DFT results

When ordered Rb$_{0.5}$K$_{0.5}$LaMg$_2$O$_4$ in #139 is calculated with MACE-MPA-0 (machine-learned potential) (remark: doubtful: the cell and its end members may not have kept one structure), the energy of mixing from KLaMg2O4 and RbLaMg2O4 in the P4/mmm structure is 1.710 meV/atom.